Calculations on Sn3In3Au4 in P3m1 with r2SCAN yield a ΔE_f of -0.20 eV atom⁻¹.

With mBJ, we obtain for In3YLa2S6 in C2/m a calculated energy gap of 1.75 eV.